Calculated properties

In2Bi [P-6m2], (11-20) surface, 8.1 Å film
functional: DFT (r2SCAN)
density of states within about 0.2 eV of the Fermi energy: 0.475 states/eV per atom

monoclinic TaW (100) surface [C2/m], 16.0 Å thick
functional: PW91
density of states within about 0.2 eV of the Fermi energy: 0.808 states/eV per atom

hexagonal MoN (11-20) surface [P6_3/mmc], 7.2 Å thick
functional: DFT (PBE)
density of states within about 0.2 eV of the Fermi energy: 0.615 states/eV per atom

cubic In [Fm-3m]
functional: r²SCAN+D4
density of states within about 0.2 eV of the Fermi energy: 0.415 states/eV per atom
mean Fermi velocity ⟨v_F⟩: 15.57 10⁵ m/s